First-principles data

[r2SCAN + defect scattering theory] NiSi₂ (Fm-3m), C_Si center (remark: not checked against measurements; the real crystal may never be dilute in its defects): specific residual resistivity (dilute limit) = 5.33 μΩ cm per at.%